Simulation summary

| Formula | Space group | System | Method | Remark | Result |
|---|---|---|---|---|---|
| anti-K2NiF4-type K4OBr2 | - | under uniaxial strain of +2% in the [110] direction | r2SCAN | doubtful | directional harmonic mean hole mass ⟨1/mh*⟩⁻¹ 1.629 m₀ |
| Ga3Al5PAs7 | #160 | - | PBEsol | - | directional harmonic mean hole mass ⟨1/mh*⟩⁻¹ 0.203 m₀ |
| Al2B4As3PSb2 | #8 | under uniaxial strain of +3% in the [010] direction | r2SCAN | - | directional harmonic mean hole mass ⟨1/mh*⟩⁻¹ 0.254 m₀; strain energy per atom 8.671 meV/atom; uniaxial tensile stress (negative in compression) 5.047 GPa |
| Ag3InP2O8 | #12 | (001) plane strained biaxially by +1.5% | AK13 | - | directional harmonic mean hole mass ⟨1/mh*⟩⁻¹ 2.707 m₀ |
| γ-tellurium dioxide | - | under uniaxial strain of -1% in the [001] direction | rVV10 | doubtful: it relaxed to a cell whose proportions differ from the given one's by over 8% | directional harmonic mean hole mass ⟨1/mh*⟩⁻¹ 2.335 m₀; strain energy per atom 0.177 meV/atom; uniaxial tensile stress (negative in compression) -0.386 GPa |
| SrTa2O6 (strontium metatantalate) | #123 | (001) plane strained biaxially by -1% | r2SCAN | doubtful | directional harmonic mean hole mass ⟨1/mh*⟩⁻¹ 1.422 m₀ |
| H4MnO2Cl2 | #12 | under uniaxial strain of -1.5% in the [001] direction | r2SCAN | not the ground state; doubtful | directional harmonic mean hole mass ⟨1/mh*⟩⁻¹ 1.950 m₀ |
| InSiO3 | #162 | under uniaxial strain of -1% in the [1-100] direction | mBJ | - | directional harmonic mean hole mass ⟨1/mh*⟩⁻¹ 1.274 m₀ |